PET-MAD-S 1.6 (machine-learned potential) run on Co3PtGeSi3 (space group R3, rhombohedral), ε_biax = +1.2% in the (0001) plane finished: atomic volume = 12.0 Å³/atom
r2SCAN run on In3GaN4 (space group Cc) finished: atomic volume = 14.5 Å³/atom
r2SCAN run on Pb4C3Ge (space group P-4m2), at 4 GPa finished: atomic volume = 20.7 Å³/atom
PET-MAD-S 1.6 (machine-learned potential) run on In2GaAlP4 (space group I-4), -2% biaxial strain in the (100) plane finished: atomic volume = 22.4 Å³/atom